Simulation summary

* WRu3Ga2 in P4/mmm: DFT-HSE06 density of states N(E) averaged over approximately EF ± 0.4 eV 0.368 states/eV per atom, largest normal-mode wavenumber at the simulation cell's Brillouin-zone center 258.6 1/cm
* Ta5VN6 in P-6: DFT-HSE06 (remark: doubtful) density of states N(E) averaged over approximately EF ± 0.4 eV 0.087 states/eV per atom
* trigonal In2AgNi in P-3m1, No. 164: BEEF-vdW density of states N(E) averaged over approximately EF ± 0.4 eV 0.518 states/eV per atom
* monoclinic Sn2S3 in C2/m, No. 12: rVV10 density of states N(E) averaged over approximately EF ± 0.4 eV 0.430 states/eV per atom, largest normal-mode wavenumber at the simulation cell's Brillouin-zone center 268.5 1/cm